NaAgV2O4F4 (P2/c, monoclinic), Zn dopant on an Ag site, on 1 of 4 sublattice sites / HLE16 / cell spin magnetic moment: 0.999 Bohr magnetons / max. atomic spin moment ms: 0.804 Bohr magnetons
Sr4Cu2Al3 (C2/m, monoclinic) / r²SCAN+SOC (remark: doubtful: it includes the strain energy of another functional's geometry) / E_f: -0.16 eV per atom
LaHf2Ir2 (I4/mmm, tetragonal) / GGA-PBEsol / C33: 193.2 GPa / C44: 25.53 GPa / Poisson's ratio (Voigt–Reuss–Hill average): 0.388 / vL (polycrystal): 3.746 km s⁻¹ / shear sound speed (polycrystalline): 1.604 km s⁻¹ / Debye temperature from elastic constants: 192.9 K
Zr2Ti2CrN5 (I4mm, tetragonal), (110) surface, 8.7 Å thick / GGA-PBEsol (remark: not the ground state) / calculated energy band gap: 0.00 eV
La2AgCu3Al4 (P-4m2, tetragonal), neutral Cu-on-Al antisite defect (site 3 of 3), simulation box of 30 atoms / r²SCAN / density of states within about 0.4 eV of the Fermi energy: 0.584 states/eV per atom
ScPd6Bi (P4/mmm, tetragonal) / r²SCAN / atomic volume: 16.5 Å3/atom
AgGaP2Se6 (P-31c), sheet, 2 layers / optPBE-vdW / energy of cleavage: 0.30 J m-2
TaMo15 (Pm-3m), neutral Ta-on-Mo antisite (site 1 of 4), 32-atom cell / LDA / density of states within about 0.4 eV of the Fermi energy: 0.583 states/eV per atom
MgIrZn2O6 (R3, rhombohedral) / LDA / density of states within about 0.4 eV of the Fermi energy: 0.537 states/eV per atom
Ta2NbMoCo12 (C2), neutral Ta vacancy, 32-atom cell, from the pure elements / GGA-PBEsol / formation enthalpy: 5.02 eV
YCo4Sn2Ge4 (I-42m), (001) surface, 4.2 Å film / r²SCAN / E_vac − EF: 4.92 eV
Na2Ge2BiSbTe6 (Cm, monoclinic) / GGA-PBEsol / volumetric mass density: 6.045 g/cm3 / mean nearest-neighbour (NN) spacing: 3.025 Å / lattice parameter a: 23.43 Å / unit cell dimension b: 4.282 Å / unit cell dimension c: 7.435 Å / conventional unit cell angle β: 108.5 °
Ta6MnFeIr8 (Immm) / OFR2 (remark: doubtful: it includes the strain energy of another functional's geometry) / E_f: -0.55 eV per atom
Li2CuAsS4 (I-42m), Cl substituting for S, 1 in 20 / vdW-DF2 / calculated HOMO-LUMO gap: 0.069 eV
BaGaP2O8 (C2/m), neutral O vacancy (site 2 of 3), 36-atom cell / vdW-DF2 / density of states within about 0.4 eV of the Fermi energy: 0.482 states/eV per atom
Ag3Al7 (C2/m, monoclinic), (110) surface, 11.5 Å thick / HSEsol (remark: doubtful: it includes the strain energy of another functional's geometry) / γ_surf: 1.02 J m-2